Calculated properties

At the RPBE level, Ge1 Te1 in R3m (polar rhombohedral structure, in biaxial tension in (0001), equal strains in the plane, free along its normal) (remark: past the first instability in r2SCAN) shows an average in-plane true stress at 4% biaxial strain of 2.73 GPa, an average in-plane true stress at 6% biaxial strain of 3.86 GPa, an average in-plane true stress at 8% biaxial strain of 4.83 GPa, an average in-plane true stress at 10% biaxial strain of 5.65 GPa, an average in-plane true stress at 12% biaxial strain of 6.33 GPa and an average in-plane true stress at 14% biaxial strain of 6.88 GPa.
According to r²SCAN, Al1 Ti1 in P4/mmm (L10 structure, in biaxial tension in (100), equal strains in the plane, free along its normal) (remark: run without spin, though a magnetic state lies lower at the highest stress) has an average in-plane true stress at 0.8% biaxial strain of 1.45 GPa, an average in-plane true stress at 2% biaxial strain of 3.22 GPa, an average in-plane true stress at 4% biaxial strain of 5.72 GPa, an average in-plane true stress at 6% biaxial strain of 7.90 GPa, an average in-plane true stress at 8% biaxial strain of 9.46 GPa and an average in-plane true stress at 9% biaxial strain of 9.85 GPa.
At the RPBE level, Co in P6$_{3}$/mmc (in biaxial tension in (10-10), equal strains in the plane, free along its normal) shows an average in-plane true stress at 0.8% biaxial strain of 2.67 GPa, an average in-plane true stress at 2% biaxial strain of 6.22 GPa, an average in-plane true stress at 4% biaxial strain of 11.3 GPa and an average in-plane true stress at 6% biaxial strain of 15.2 GPa.
At the RPBE level, Li1 O3 Ta1 in R3c (LiNbO3-type structure, in biaxial tension in (11-20), equal strains in the plane, free along its normal) (remark: the structure may change to another form before the highest stress; past the first instability in r2SCAN) shows an average in-plane true stress at 14% biaxial strain of 11.0 GPa.
According to r²SCAN, C1 W1 in P$\bar{6}$m2 (WC-type structure, in biaxial tension in (0001), equal strains in the plane, free along its normal) has an average in-plane true stress at 0.8% biaxial strain of 7.08 GPa, an average in-plane true stress at 2% biaxial strain of 16.8 GPa, an average in-plane true stress at 4% biaxial strain of 30.8 GPa, an average in-plane true stress at 6% biaxial strain of 42.3 GPa, an average in-plane true stress at 8% biaxial strain of 51.5 GPa and an average in-plane true stress at 10% biaxial strain of 58.8 GPa.